Computed values

Q: What does rev-vdW-DF2 give for an adlayer of PF3 on Rh(211) (1.07 nm² cell) (remark: a forced packing, past saturation)?
A: The average chemisorption or physisorption energy per adsorbate at 7.5 per nm², negative if bound is -1.06 eV.

Task: estimate the scalar-relativistic PBE0 result for the As + Kr system (two neutral atoms in free space) (lowest-energy state found, with respect to the isolated atoms) (remark: not checked against measurements).
Answer: pair interaction energy at an interatomic distance of 2.2 Å 2.347 eV, pair interaction energy at an interatomic distance of 2.4 Å 1.758 eV, pair interaction energy at an interatomic distance of 2.6 Å 1.011 eV, pair interaction energy at an interatomic distance of 2.8 Å 0.549 eV, pair interaction energy at an interatomic distance of 3 Å 0.292 eV and pair interaction energy at an interatomic distance of 3.25 Å 0.127 eV

Task: estimate the r²SCAN result for amorphous indium gallium zinc oxide (In:Ga:Zn = 2:1:3 in atomic ratio) with interstitial hydrogen (charge state +1, OH group bound to Ga (1.90 Å) and In (2.61 Å) through O, H···O distance to the next O 1.78 Å) (remark: a learned potential made the glass; this method's wavenumbers just missed their lab check).
Answer: harmonic ν(O-H) 3320 cm⁻¹, interatomic distance of the O–H bond 0.984 Å and q_Bader(H) 0.59 e

Q: What does r²SCAN+rVV10 give for a Si atom (in C2H6ClSi; bonded to 2 C and Cl, and to Si of the surface) of reacted SiMe2Cl2 (split into C2H6ClSi (on Si) and Cl (on Si)) on bare Si(100), with buckled dimers (p(2×2)) (coverage 0.85 per nm²) (remark: other products may be lower)?
A: The bond length d(Si-C) is 1.86 Å, the bond length d(Si-Cl) is 2.10 Å, the d(Si–Si) to the surface is 2.34 Å and the height h above the top non-H atom of the adsorbate-free slab is 1.9 Å.

Task: estimate the r²SCAN result for P21/c-phase HfO2 with 3.12% of cation sites Y, 3.12% of cation sites Gd and 1.56% of O sites vacant to compensate charge (fully relaxed, single Hf30YGdO63 SQS) (remark: not checked against measurements).
Answer: shortest axis of the pseudocubic unit cell 5.135 Å, intermediate pseudocubic lattice parameter 5.203 Å and largest pseudocubic lattice parameter 5.310 Å

Task: estimate the HSE06 ΔSCF on r²SCAN+rVV10 geometries result for a surface O atom (bonded to 2 Ga and In, and to Zn of the adsorbate; 2.4 Å below the adsorbate-free surface's top heavy atom) beside intact adsorbed ZnCl2 on a-InGaZnO4 with OH coverage of 6.9 nm⁻² (surface coverage 0.86 nm⁻²) (remark: its lab check passed, but had no case like this; one small patch, and a learned potential made the glass; the surface is metastable, as it has a lower form; a bond of the surface opens).
Answer: O 1s XPS peak position on a binding-energy scale zeroed at the adsorbate-free surface's vacuum level and calibrated with one measured line 536.03 eV and XPS chemical shift of O 1s from the substrate component 1.49 eV

Q: What does ωB97M-V/SMD//B3LYP-D4 give for the aqueous cleavage of the Ge-H bond of Ge(GeH3)F2-H (a cluster model of germanium) by F⁻ (3 further explicit waters, etchant at 1 mol/L, associative path) (remark: this method missed its lab check)?
A: The reactant complex (RC) electronic energy relative to infinitely separated reactants is -26.5 kJ mol⁻¹, the electronic energy change from the separated reactants to the first intermediate (adduct) is -65.6 kJ mol⁻¹, the second-transition-state electronic energy ΔE measured from the isolated reactants (Ge–O bond making) is -9.4 kJ mol⁻¹, the Eel(INT2, adduct) − Eel(separated reactants) is -16.6 kJ mol⁻¹, the electronic energy of the third transition state relative to the separated reactants (Ge-H breaks and 3 H transfers) is 78.6 kJ/mol and the product complex (PC) electronic energy relative to infinitely separated reactants is -70.2 kJ mol⁻¹.

Q: What does r²SCAN-D4/SMD//B3LYP-D4 give for the aqueous cleavage of the B-O bond of [B(OH)F2-OSiH3]⁻ (a cluster model of borosilicate glass) by F⁻ (3 extra explicit H2O, [etchant] = 1 M, dissociative mechanism) (remark: this method missed its lab check; no saddle was found, so a constrained structure stands in for it; in ωB97M-V/SMD it lies below a neighboring minimum, so is no barrier from that side; continuum solvation is poor at so high a charge)?
A: The Gibbs energy of the first transition state relative to the separated reactants (B-O breaks, 25 °C) is 107.8 kJ/mol and the ΔG(separated reactants → transition state 2) for forming the B–F bond at 25 °C is 107.0 kJ mol⁻¹.

Q: What does r²SCAN + SOC give for C54 titanium digermanide (Fddd, No. 70) (r2SCAN-optimized geometry with lattice parameters a < b < c)?
A: The specific Sharvin conductance, (001) plane is 0.473 ×10¹⁵ S/m², the specific Sharvin conductance, (100) plane is 0.574 ×10¹⁵ S/m², the specific Sharvin conductance, (010) plane is 0.495 ×10¹⁵ S/m², the specific Sharvin conductance, (110) plane is 0.553 ×10¹⁵ S/m², the specific Sharvin conductance, (101) plane is 0.543 ×10¹⁵ S/m² and the specific Sharvin conductance, (011) plane is 0.525 ×10¹⁵ S/m².

Q: What does rev-vdW-DF2//r²SCAN+rVV10 give for the reaction Al* + F* + HBr(g) → AlBr* + HF(g) at a top Al atom (originally bonded to 5 F) on α-AlF3(01-12) at its fivefold site (1.92 nm² cell) (remark: not checked against measurements; a state may be metastable)?
A: The energy of reaction for ligand uptake is 1.02 eV.

Task: estimate the LDA result for wurtzite ZnO doped with 50% Mg on the cation sites (ε = 0% (biaxial), (0001) film, Zn24Mg24O48 SQS supercell, collective wurtzite-to-wurtzite inversion via the layered-hexagonal geometry) (remark: the same calculation in r2SCAN+rVV10 missed its lab check; real films switch at far lower fields).
Answer: theoretical intrinsic coercivity from the steepest slope of the polarization-reversal path, forward 22.6 MV/cm and homogeneous-switching coercive field from the path's steepest slope, backward 22.9 MV/cm

Task: estimate the r²SCAN+rVV10//rev-vdW-DF2 result for H2O adsorbed on Si-terminated hexagonal MoSi2(10-11) (remark: the same calculation in rev-vdW-DF2 missed its lab check).
Answer: E_ads (negative if bound) -0.52 eV

Task: estimate the PBE0-D3(BJ)//ωB97X-D3(BJ) result for the gas-phase dissociative electron attachment e⁻ + Mo(CO)(PMe3) → Mo(PMe3)⁻ + CO (remark: not checked against measurements).
Answer: thermodynamic threshold energy at 0 K 1.72 eV

Task: estimate the r²SCAN result for In substituting for Ga at the (111) coherent twin boundary in gallium(III) antimonide (GaSb) (F-43m, No. 216) (rotation-type twin, total supercell charge 0) (remark: not checked against measurements).
Answer: E_seg at the site nearest the fault plane, negative for binding -0.022 eV and Δγ per 1% of sites (dilute random solution estimate) -0.1 mJ/m²

Q: What does HSE06 on r²SCAN geometries give for an O atom (bonded to 1 In, 1 Ga and 1 Zn at 1.79 to 2.12 Å) in a-InGaZnO (In:Ga:Zn = 2:3:1) (melt-quench model no. 1, without defects) (remark: such values missed their lab check; a learned potential made the glass)?
A: The nuclear quadrupole coupling constant C_Q of ¹⁷O is -5.43 MHz.

Q: What does r²SCAN-D4//ωB97X-D3(BJ) give for the gas-phase addition reaction of RuOF4 with HCl giving Ru(OH)ClF4 (remark: not checked against measurements; a structure keeps a stray imaginary mode; spin-contaminated)?
A: The ΔH‡ (298 K, singlet path, vs. separated reactants) is 95.2 kJ mol⁻¹.

Task: estimate the HSE result for C replacing B (CB) in h-boron nitride (P6_3/mmc, No. 194) (chemical potentials referenced to the elemental phases) (remark: not checked against measurements).
Answer: defect formation energy at mid-gap 3.72 eV, stable charge state q at midgap EF 1 e, E_f(q = +1, EF = E_VBM) 0.96 eV, E_f(q = 0, EF = E_VBM) 4.47 eV and E_f(q = -1, EF = E_VBM) 9.86 eV

Q: What does r²SCAN+rVV10//rev-vdW-DF2 give for the reaction Me-amd* + HCOOH* → HMe-amd* + HCOO* on Ru(10-11) (HMe-amd: N,N'-dimethylacetamidine, Me-amd: N,N'-dimethylacetamidinate) (remark: the same calculation in rev-vdW-DF2 missed its lab check)?
A: The activation energy relative to the separately adsorbed reactants is 0.62 eV.

Q: What does rev-vdW-DF2//r²SCAN+rVV10 give for the reaction [C6H6N]* + Mo(MeCp)(CO)2(NO) → [C6H6N]Mo(MeCp)(CO)(NO)* + CO (Mo(MeCp)(CO)2(NO) = dicarbonyl(methylcyclopentadienyl)(nitrosyl)molybdenum) at a full inhibitor layer of aniline (bound by aniline + OH* → C6H6N* + H2O; 4.5 per nm²), less one molecule per cell, on amorphous Al2O3 with 7.2×10¹⁴ OH/cm² (1.11 nm² surface unit cell) (remark: not checked against measurements; an unconfirmed saddle; one patch of a glass that a learned potential made; the slab has a lower form)?
A: The transition-state energy referenced to the reactants at infinite separation is 1.79 eV and the Ea from the adsorbed state is 2.33 eV.

Task: estimate the ωB97M-V//r²SCAN+rVV10 result for the reaction Zr* + 4 F* + 2 iPrOH(g) → Zr vacancy + ZrF2(OiPr)2(g) + 2 HF(g) at a top Zr atom (originally bonded to 6 F) on β-ZrF4(100) slab (surface unit cell of 1.54 nm²) (remark: r2SCAN+rVV10 missed its lab check on which materials etch).
Answer: energy change of the overall reaction per etched atom 4.21 eV

Q: What does r²SCAN on r²SCAN+rVV10 geometries give for a surface Ni atom (bonded to 6 Al and 4 Ni, and to Si and I of the adsorbate; level with the adsorbate-free surface's top heavy atom; one of 2 alike) beside intact adsorbed SiH2I2 on clean NiAl(110) (surface coverage 1.08 nm⁻²) (remark: partly dissociated, with a bond stretched by over 18%)?
A: The initial-state Bader charge of Ni (no core hole) is -1.30 e and the Q_Bader of Ni (final state, incl. core-hole charge) is -0.53 e.

Task: estimate the LAK result for Cl on O's site in a stack of amorphous SiO2 between W(110) electrodes with 1.8 more O per nm² (2.2 Å from the electrode's outer plane at interface 1, at a site bonded to 1 Si + 2 W, 8.8×10¹³ per cm²) (remark: one site in one model; the defect moves or rebonds away from this site).
Answer: number of electrons donated to the metal gate by the defect, Bader partitioning -0.25 and Bader charge on Cl -0.65 e

Q: What does ωB97M-V/SMD//B3LYP-D4 give for Si–N bond cleavage by aqueous HF2⁻ in the silicon nitride cluster model Si(NH2)2F-NHSiH3 (with 2 extra explicit water molecules and 1 M etchant, via an associative route other than the lowest route identified) (remark: this method missed its lab check; ωB97M-V's Si-N barriers are far below those from measured etch rates)?
A: The ΔG‡ at 25 °C (maximum rise in G from the reactants or any prior minimum) is 67.6 kJ mol⁻¹.

Task: estimate the rev-vdW-DF2 result for the conversion of Ru(CH3CH(CH2)CH3)Cl3* + H* to RuCl3* + CH3CH(CH3)CH3* over the Al-terminated (100) surface of RuAl (remark: this method puts whole depositions too far uphill; a bond is so stretched that an adsorbate may be little more than its pieces).
Answer: ΔE_rxn (species adsorbed separately) 0.21 eV